Computed values

BEEF-vdW on rescaled rev-vdW-DF2 geometries run on H in-diffusion at the ferromagnetic Ni(111) surface, adsorbed hydrogen at 10.5 atoms per nm² (5 per cell), only the most loosely bound atom leaving the adlayer, from its most favorable surface site to its most favorable site at most 2.15 Å below the surface (remark: not checked against measurements) finished: overall barrier (without zero-point energy) = 0.78 eV
RPBE on rescaled rev-vdW-DF2 geometries run on outward diffusion of O at the Ru(0001) surface, the most weakly bound atom of an adsorbed layer of 10.5 O atoms/nm² (6 per cell), with the others left on the surface, from its most stable site 2.15 to 4.3 Å deep to that up to 2.15 Å deep (remark: not checked against measurements) finished: overall barrier (without zero-point energy) = 1.23 eV
rev-vdW-DF2//r2SCAN+rVV10 run on hydroxylated monoclinic HfO2(001) surface with a bridging OH density of 7.6 nm⁻², reaction O-H* + MgCp2 → O-Mg(C5H5)* + CpH (first ligand exchange), A = 1.06 nm² per surface cell (remark: r2SCAN+rVV10 missed its lab check on barriers; a higher saddle may lie on the way; the path ends above the lowest product, and the step's own rise may be far lower) finished: overall barrier (largest rise from any state to a later one, desorption included) = 0.42 eV
BEEF-vdW on rescaled rev-vdW-DF2 geometries run on F diffusion into the Nb(110) surface, starting at the energetically preferred surface site and ending at the preferred site in the first 2.15 Å below the surface, 1.6 F atoms/nm² (remark: not checked against measurements) finished: overall barrier (without zero-point energy) = 4.02 eV
r2SCAN+rVV10 run on fluorinated α-Al2O3(0001) with 10.2 F/nm², ligand transfer F* + BCl3 → Cl* + BFCl2, which hands Cl to a top Al atom (originally bonded to 2 O and 2 F), surface area of 1.37 nm² per cell (remark: this method missed its lab check on barriers; a lower path may exist; a more strongly bound state lies off this path; the starting site has a lower form) finished: overall barrier (largest rise from any state to a later one, desorption included) = 0.36 eV
RPBE//r2SCAN+rVV10 run on H-terminated Ge(111), reaction CH3(g) + H* → CH4(g) (abstraction by a radical) at a surface Ge atom, A = 1.25 nm² per surface cell (remark: r2SCAN+rVV10 missed its lab check on barriers; its electronic state is in doubt; no saddle was found) finished: overall barrier (largest rise from any state to a later one, desorption included) = 0.02 eV
RPBE//r2SCAN+rVV10 run on InF3 (01-12), ligand transfer F* + SiCl(CH3)3 → Cl* + SiF(CH3)3, which hands Cl to a top In atom (originally bonded to 6 F), surface area of 1.17 nm² per cell (remark: r2SCAN+rVV10 missed its lab check on barriers; a more strongly bound state lies off this path) finished: overall barrier (largest rise from any state to a later one, desorption included) = 0.75 eV
r2SCAN+rVV10 on rescaled rev-vdW-DF2 geometries run on F diffusion into the Mo(111) surface, adsorbed fluorine at 5.8 atoms per nm² (3 per cell), only the most loosely bound atom leaving the adlayer, from its most favorable surface site to its most favorable site at most 2.15 Å below the surface (remark: not checked against measurements; metastable, as a structure with another adatom moved lies lower; a lower route may have been missed) finished: overall barrier (without zero-point energy) = 5.93 eV
r2SCAN+rVV10 run on (11-20)-oriented α-AlF3, ligand transfer F* + Al(CH3)3 → CH3* + AlF(CH3)2, which hands CH3 to a top Al atom (originally bonded to 5 F), surface area of 1.39 nm² per cell (remark: this method missed its lab check on barriers; a higher saddle may lie on the way; a more strongly bound state lies off this path) finished: overall barrier (largest rise from any state to a later one, desorption included) = 1.91 eV
RPBE//r2SCAN+rVV10 run on wurtzite-phase ZnO(10-10) carrying 3.0 terminal OH/nm², 3.0 bridging OH/nm² and 3.0 H2O/nm², reaction O-H* + BCl3 → O-BCl2* + HCl (first ligand exchange), A = 1.34 nm² per surface cell (remark: r2SCAN+rVV10 missed its lab check on barriers; other bonds change too; the path ends above the lowest product, and the step's own rise may be far lower; the saddle covers only part of the step) finished: overall barrier (largest rise from any state to a later one, desorption included) = 0.45 eV
HSE06-D3(BJ)//r2SCAN+rVV10 run on HfF4 (100), ligand transfer F* + AlCl(CH3)2 → CH3* + AlFCl(CH3), which hands CH3 to a top Hf atom (originally bonded to 6 F; already with 2 CH3 in place of as many F), surface area of 1.52 nm² per cell (remark: r2SCAN+rVV10 missed its lab check on barriers; a lower path may exist; other bonds change too; the barrier may be largely the molecule's release from another site; the product has a lower form) finished: overall barrier (largest rise from any state to a later one, desorption included) = 3.19 eV
HSE06-D3(BJ)//r2SCAN+rVV10 run on α-cristobalite SiO2(101) with a single-silanol density of 4.9 nm⁻², reaction O-H* + Mg(EtCp)2 → O-Mg(EtCp)* + EtCpH (first ligand exchange), in-plane supercell area of 1.63 nm² (remark: r2SCAN+rVV10 missed its lab check on barriers; the path ends above the lowest product, and the step's own rise may be far lower) finished: overall barrier (largest rise from any state to a later one, desorption included) = 1.10 eV
BEEF-vdW on rescaled rev-vdW-DF2 geometries run on diffusion of O toward the bulk at the stepped Ir(211) surface, 4 O adatoms per cell (5.5 per nm²), the least tightly bound one going from its lowest-energy absorbed state up to 2.15 Å deep to the lowest-energy one 2.15–4.3 Å deep, the rest staying on the surface (remark: not checked against measurements) finished: overall barrier (without zero-point energy) = 3.16 eV
RPBE on rescaled rev-vdW-DF2 geometries run on N diffusion toward the surface at the Si-terminated (021) face of C49-phase TiSi2, axes a < c < b, 1.2 N atoms/nm², from its most stable site 2.37 to 4.73 Å deep to that up to 2.37 Å deep (remark: not checked against measurements; the real surface would probably be partly covered by its own adatoms) finished: overall barrier (without zero-point energy) = 1.03 eV
ωB97M-V//r2SCAN+rVV10 run on AlOF in amorphous form, ligand transfer F* + AlCl2(CH3) → Cl* + AlFCl(CH3), which hands Cl to a top Al atom (originally bonded to 4 F and 2 O), surface area of 1.39 nm² per cell (remark: r2SCAN+rVV10 missed its lab check on barriers; a lower path may exist; a more strongly bound state lies off this path; one site of one small amorphous model; the barrier may be largely the molecule's release from another site; the starting site has a lower form) finished: overall barrier (largest rise from any state to a later one, desorption included) = 1.74 eV
RPBE//r2SCAN+rVV10 run on hydroxylated anatase TiO2(001), with 4.7 terminal OH per nm², reaction O-H* + Ta(NMe2)5 → O-Ta(NMe2)4* + HNMe2 (first ligand exchange), 1.28 nm² cell (remark: r2SCAN+rVV10 missed its lab check on barriers; no saddle was found; the barrier from the intact adsorbed state is unknown) finished: overall barrier (largest rise from any state to a later one, desorption included) = 0.43 eV
RPBE on rescaled rev-vdW-DF2 geometries run on near-surface H diffusion into the Si-terminated ZrSi2(021) slab, unit-cell axes c < a < b, H (1.6 nm⁻²), minimum-energy surface site to minimum-energy site at most 2.58 Å deep (remark: not checked against measurements) finished: overall barrier (without zero-point energy) = 0.90 eV
rev-vdW-DF2 run on O diffusion into the Pd(111) surface, adsorbed oxygen at 5.0 atoms per nm² (3 per cell), only the most loosely bound atom leaving the adlayer, from its most favorable surface site to its most favorable site at most 2.15 Å below the surface (remark: not checked against measurements) finished: overall barrier (without zero-point energy) = 1.20 eV, zero-point correction to the barrier = 0.01 eV, rate prefactor (300 °C) = 4.6e+12 s⁻¹
ωB97M-V//r2SCAN+rVV10 run on fluorinated monoclinic ZrO2(-111), with 18.0 F per nm², ligand transfer F* + SiHCl(CH3)2 → H* + SiFCl(CH3)2, which hands H to a top Zr atom (originally bonded to 5 F and 3 O), 1.33 nm² cell (remark: r2SCAN+rVV10 missed its lab check on barriers; the product has a lower form; the starting site has a lower form; the surface is metastable, as it has a lower form) finished: overall barrier (largest rise from any state to a later one, desorption included) = 1.37 eV